First-principles data

| Crystal | Symmetry | Theory | Density [g/cm3] | ΔE vs. competing phases [meV/atom] | Cohesive energy (E<sub>coh</sub>) [eV/atom] | N(E<sub>F</sub>) [per eV per atom] |
|---|---|---|---|---|---|---|
| BaTaO<sub>3</sub> | Pn-3, cubic | r²SCAN | 7.97 | 202 | 6.68 | 0.30 |